initially clean TiO2-terminated tetragonal SrTiO3(001) slab with 9.9 HF per square nanometre adsorbed, 1.21 nm² surface cell
functional: r²SCAN+rVV10
remark: a rebuilt layer, which a real surface needn't reach
mean Bader charge before the modification (surface O bonded to 1 H of the added atoms): -1.25 e
mean Bader charge after the modification (surface O bonded to 1 H of the added atoms): -1.30 e
mean length of the intact back bonds to Sr, Ti before the modification (surface O bonded to 1 H of the added atoms): 2.311 Å
mean length of the intact back bonds to Sr, Ti after the modification (surface O bonded to 1 H of the added atoms): 2.445 Å